Calculated properties

Compound  Symmetry  System  Functional  Remark  Result
C₃H₃BrN₂O₃  No. 11  +0.5% biaxial strain in the (001) plane  HISS  doubtful  direction-averaged hole mass mh (harmonic mean) 2.632 m_e
Zn₃SSeTe  No. 44  +3% uniaxial strain along [010]  PBEsol  -  direction-averaged hole mass mh (harmonic mean) 0.231 m_e; energy difference ΔE with respect to the unstrained lattice 4.582 meV per atom; σ (uniaxial, tension positive) 2.186 GPa
Sc₂LiNaS₄  No. 156  -  MS2  -  direction-averaged hole mass mh (harmonic mean) 0.558 m_e
CdCa₂O₃  No. 164  on the lattice of Ca2MgO3  PBEsol  -  direction-averaged hole mass mh (harmonic mean) 0.747 m_e; Hill shear modulus 80.00 GPa; Young's modulus (Voigt–Reuss–Hill average) 210.1 GPa; elastic tensor component C11 299.6 GPa; elastic tensor component C12 130.1 GPa